First-principles data

Task: estimate the AM05 result for Sr3CaS2O2 in Cmmm.
Answer: harmonic average of the effective mass of holes over crystal directions 0.796 m_e

Task: estimate the r2SCAN+D3(BJ) result for YGa$_{3}$N$_{4}$ in I$\bar{4}$2m, tetragonal (on the lattice of InGa3N4).
Answer: calculated band gap 2.4 eV

Task: estimate the DFT (PBEsol) result for ScAsS$_{2}$ in P1, triclinic.
Answer: polycrystalline shear wave velocity 2.216 km/s and Debye characteristic temperature from elastic data 260.2 K

Q: What does rVV10 give for LiMn$_{3}$S$_{4}$F$_{2}$ in P$\bar{3}$m1, trigonal (remark: without LO-TO splitting)?
A: The highest optical phonon frequency at Γ is 347 1/cm.